Simulation summary

## RhF4 on Al/Rh-terminated RhAl(110) with 7.9 preadsorbed C atoms/nm², 1.01 nm² cell
RPBE//rev-vdW-DF2 results
remark: the same calculation in rev-vdW-DF2 missed its lab check on clean surfaces; the surface itself rearranges; the layer rearranges into a lower form than its reference; the layer has a lower arrangement that the search missed; may include a further rebuilding of the surface; the layer is metastable
chemisorption or physisorption energy (negative if bound): -7.56 eV
ΔΔE_ads vs. clean surface (positive = weaker binding): -2.37 eV

## aqueous [Ge(HPO4)(H2PO4)(OH)3(H2O)]²⁻, octahedral, singlet, ligand bound by 2 phosphoryl O, protonated at phosphoryl O ×3; ligand, in any protonation state: phosphate
B3LYP-D4/C-PCM with no outer waters results
r(O–H) for the most positive H: 0.972 Å
vibrational zero-point energy: 348.7 kJ mol⁻¹
CN of Ge: 6

## polar Pca2_1 Hf0.5Zr0.5O2(001) slab between two CoSi2(110) electrodes held at the same potential, 8 cation planes thick, ordered alloy, fluorite-type CoSi2 strained to fit the film, abrupt single-domain model, polarization counted from cubic fluorite
r2SCAN+rVV10 results
remark: this method missed its lab check; includes any change in the interface's bonding
change in electron barrier height on polarisation reversal (pointing away from the electrode minus towards it): -0.42 eV
effective interfacial screening length: -0.031 Å

## amorphous Ga-Zn oxide (Ga:Zn = 1:2), O atom (neighbours Ga at 1.93 Å (which has 3 O), Zn at 2.02 Å (4 O), Zn at 2.02 Å (4 O), Zn at 2.04 Å (4 O); 2.87 Å from the defect) at an O vacancy holding one H (charge 0; as H on metal; the missing O was bonded to 2 Ga and 1 Zn; nearest metals Zn at 1.7 Å, Ga at 2.1 Å, Ga at 2.1 Å, Ga at 3.4 Å and Zn at 3.4 Å)
r2SCAN results
remark: a learned potential made the glass; it may ionize in a larger cell; this form is never the stable one in HSE06
s-orbital spin population in the atom's PAW sphere: 0.009 electrons
p contribution to the atom's net spin in its projector augmented-wave (PAW) sphere: 0.056 electrons

## low-density amorphous InGaZnO4 (5.24 g/cm³), O atom (bonded to 3 Ga; 2.83 Å from the defect) at an O vacancy with one H 2.5 Å away (charge -1; as H on metal; the missing O was bonded to 1 In and 2 Zn; the metals nearest to the vacant site are Zn at 1.2 Å, In at 1.9 Å, Zn at 2.8 Å, Ga at 3.1 Å and Ga at 3.4 Å)
r2SCAN results
remark: not checked against measurements; a learned potential made the glass; metals trap two of the electrons, and in HSE06 such forms are almost never as stable as charge +1; without the cell's charged background, about 0.2 eV higher per unit of positive charge; with the core hole its sign may differ
initial-state O 1s core-level binding energy shift relative to the O average in the defect-free film: 0.38 eV
ΔEB(O 1s, initial state) with respect to the same site in the defect-free cell: -0.25 eV

## monoclinic (P21/c) ZrO2 with V on 6.25% of the cation sites and N on 3.12% of the anion sites, stress-free, one quasi-random Zr30V2O62N2 cell
r2SCAN results
remark: not checked against measurements
calculated electronic band gap (counting any defect levels): 2.63 eV

## Co(CH2CHCH2)(CO)3 on Co/Si-terminated CoSi(100) with 2.6 preadsorbed N(CH3)2 per nm², 1.56 nm² cell
r2SCAN+rVV10//rev-vdW-DF2 results
remark: the same calculation in rev-vdW-DF2 missed its lab check on clean surfaces; an adsorbed state may be short-lived; the energy of spin polarization is rev-vdW-DF2's; the slab's lower magnetic state isn't used
ΔΔE_ads vs. clean surface (positive = weaker binding): 0.39 eV

## hexagonal lanthanum oxide, vacancy–Hf complex (Va(O)–Hf(La)), charge +1, on the O site with 6 La at 2.73 Å
r2SCAN results
remark: such values missed their lab check
initial-state O 1s core-level binding energy shift relative to the pristine crystal for an atom 3.4 Å from the defect center (higher value of 2 inequivalent site types at that distance): 0.33 eV
initial-state chemical shift of the oxygen 1s binding energy for one atom 3.6 Å from the centre of the defect, referenced to the perfect lattice: 0.11 eV
initial-state chemical shift of the oxygen 1s binding energy for one atom 4.2 Å from the centre of the defect, referenced to the perfect lattice: 0.07 eV
initial-state chemical shift of the oxygen 1s binding energy for one atom 4.3 Å from the centre of the defect, referenced to the perfect lattice: 0.08 eV

## Ru(0001) (clean), band of the torsion of CH3 bonded to N (mixed with the skeletal bend at N bonded to two C, Hf and Ru; rock of CH3 bonded to N; the higher in wavenumber of 2 such; one mode per cell) at the reacting site after the step Hf(NMe2)4 → Hf(NMe2)3* + NMe2*, 1.0 nm² cell
r2SCAN+rVV10 results
remark: not checked against measurements; the product may have lower forms
IR intensity per cell with the field normal to the surface: 0.8 km/mol

## atomic Cl on the Si-terminated hexagonal MoSi2(10-11) surface, 1.4 Cl atoms/nm², most stable site
rev-vdW-DF2 results
z(Cl) − z(top atoms of clean surface): 1.11 Å
shortest Cl–Si distance: 2.22 Å
shortest Cl–Mo distance: 2.60 Å
Bader charge on Cl: -0.69 e

## PtSSe monolayer (S-Pt-Se from the bottom) on HfS2, the upper layer displaced by 5/12 of the long diagonal of the cell relative to AbC CbA stacking, sites lettered from the bottom, anions in capitals, strained to a common lattice, AbC AcB is at 1/3
r2SCAN+rVV10 results
remark: not checked against measurements
total energy relative to the AbC AcB stacking: 10.13 meV per unit cell
van der Waals gap (distance between facing atomic planes): 3.069 Å
electrostatic potential offset between vacuum plateaus (top minus bottom): 669.6 mV

## post-reaction adduct of the vapor-phase protonolysis ReF6 + CH3CH(CH3)OH → Re(CH3CH(CH3)O)F5 + HF, doublet
r2SCAN-D4//ωB97X-D3(BJ) results
remark: not checked against measurements; strong spin-orbit coupling is left out
enthalpy minus the summed enthalpies of the isolated reactants, all at 298 K: -80.1 kJ mol⁻¹

## indium phosphide [F-43m], Si substituting for P at the P core of a 30° Shockley partial, Burgers vector 1/6⟨112⟩, line along ⟨110⟩, glide plane (111), core structure: glide set, with its core atoms paired along the line, one defect per 16.7 Å of line
r2SCAN results
remark: not checked against measurements
charge transition level ε(0/-1) in the bulk, relative to the VBM: 0.08 eV

## isolated Au adatom on strained Co(0001) (in-plane εxx = εyy = −1.5%)
RPBE results
remark: the same calculation in r2SCAN+rVV10 missed its lab check on metal adatoms
energy change on adsorbing an isolated atom on the surface (negative if bound): -2.557 eV

## F-terminated m-HfO2(-111) (18.3 F nm⁻²), reaction Hf* + 4 F* + 2 C2H6(g) → Hf vacancy + HfF2(C2H5)2(g) + 2 HF(g) at a top Hf atom (originally bonded to 6 F; already out on the surface, 6.3 Å from its lattice site), in a rebuilt form of the surface, 1.31 nm² cell
HSE06-D3(BJ)//r2SCAN+rVV10 results
remark: r2SCAN+rVV10 missed its lab check on which materials etch; the surface has many rebuilt forms, and lower ones may exist; the surface is metastable, as it has a lower form
overall reaction energy, normalized per atom removed: 7.08 eV

## baddeleyite-type hafnium oxide, Y–In complex (Y(Hf)–In(Hf)), charge -1, spin 1/2, about C1 symmetry, nucleus: Y with 7 O at 2.17 to 2.34 Å, part of the defect, 4.3 Å from the atom with the most spin
PBEsol on HSE06 geometries results
remark: this charge is never the stable one; the isotropic part lacks core polarization
A_iso(⁸⁹Y): -1.49 MHz
⁸⁹Y uniaxial hyperfine constant (A∥ − a_iso)/2: -0.83 MHz

## interstitial H atom near the interface of Al0.5Ga0.5N strained in-plane to GaN(0001), 0.1 Å into the Al0.5Ga0.5N from interface 2, the N face, (000-1), of GaN against Al0.5Ga0.5N, bonded to 1 Ga + 1 N at charge +1, bonded to 2 Al + 1 Ga at charge -1
TASK results
remark: one site in one model; one charge is only metastable; the same calculation in HSE06 missed its lab check
Et − Ev (+1/0), GaN: 3.27 eV

## otherwise clean AlN(10-10), reaction NH3(g) + Cl* → NH2* + HCl(g) (exchange with a surface group; the molecule's H atom bonds to the surface group's Cl atom, and the rest of the molecule stays on the surface) at a surface Al atom, a neighbouring N bears H, 1.23 nm² cell
transition-state theory on RPBE//r2SCAN+rVV10 results
remark: not checked against measurements; a higher saddle may lie on the way; the barrier may be largely the molecule's release from another site; the products lie above the transition state
log10(r/s⁻¹) per free site from the gas at 1 Torr and 1100 °C: -2.0
log10(r/s⁻¹) per free site from the gas at 1 Torr and 1350 °C: -1.2
log10(r/s⁻¹) per free site from the gas at 1 Torr and 1600 °C: -0.6
common logarithm of the rate coefficient in s⁻¹ for reaction from the adsorbed state at T = 1100 °C: 3.7
common logarithm of the rate coefficient in s⁻¹ for reaction from the adsorbed state at T = 1350 °C: 5.2
common logarithm of the rate coefficient in s⁻¹ for reaction from the adsorbed state at T = 1600 °C: 6.3

## Ta on Pd's site in amorphous Pd80Si20, mean over sites
RPBE on r2SCAN geometries results
remark: not checked against measurements; a learned potential made the glass
substitutional energy with respect to bulk tantalum and bulk palladium: -0.04 eV

## the first transition state in the aqueous cleavage of the Si-Si bond of Si(SiH3)(OH)2-SiH3 (a cluster model of silicon) by F⁻, 1 further explicit water, etchant at 1 mol/L, associative path; at this point: Si-F forms
ωB97M-V/SMD//B3LYP-D4 results
WBI of the Si–Si bond to the leaving group: 0.91
IAO-derived charge of the silicon center: 1.11 e
IAO charge on the leaving Si: 0.31 e
WBI(Si–F, forming): 0.17

## layered hexagonal phase of GaN containing calcium at 16.7% and zirconium at 16.7% of the cation sites, constrained to stay flat, clamped to the wurtzite phase's (0001) plane at 0% biaxial strain, one quasi-random Ga32Ca8Zr8N48 cell
PBEsol results
remark: not checked against measurements
a-axis length: 3.356 Å
unit-cell parameter c: 5.009 Å

## amorphous In-Ga-Zn oxide (In:Ga:Zn = 2:1:3), O atom (neighbours In at 2.07 Å (which has 5 O), In at 2.12 Å (4 O), In at 2.16 Å (5 O); 2.63 Å from the defect) at interstitial H (charge -1; as H on metal; nearest metals Ga at 1.6 Å, In at 2.1 Å, In at 2.9 Å, Zn at 3.4 Å and Ga at 3.7 Å)
LAK ΔSCF on r2SCAN geometries results
remark: not checked against measurements; a learned potential made the glass; usually not the lowest form at this charge; includes a lasting rearrangement of the glass; without the cell's charged background, about 0.2 eV higher per unit of positive charge
O 1s binding energy relative to the average for oxygen in the defect-free film: -0.90 eV

## germanium, substitutional Au impurity (Au(Ge)), at the measured lattice, charge 0, spin 1/2, about Cs symmetry, nucleus: Ge with 3 Ge at 2.43 to 2.48 Å and 1 Au at 2.48 Å, with the most spin, mean of 2 alike
r2SCAN on HSE06 geometries results
remark: sensitive to the k-mesh; rough, as it's sensitive to the k-mesh; the isotropic part lacks core polarization
isotropic hyperfine coupling A_iso of the ⁷³Ge nucleus: -36.9 MHz
⁷³Ge dipolar hyperfine constant T (A∥ = a_iso + 2T): -7.75 MHz

## clean TiN(100) surface, surface N atom (bonded to 5 Ti, and to W of the adsorbate; level with the adsorbate-free surface's top heavy atom) beside the adsorbed product of the step WCl5 → WCl4* + Cl*, coverage 0.86 per nm²
RPBE ΔSCF on r2SCAN+rVV10 geometries results
remark: its lab check passed, but had no case like this; may be in another magnetic state; the product may have lower forms
N 1s core-level binding energy (CLBE, Fermi-level reference, aligned to one measured peak): 398.01 eV
XPS chemical shift of N 1s from the substrate component: 0.79 eV